PuNiC2 (#38), (010) surface, 6.8 Å slab
functional: HSE03
electron work function: 3.88 eV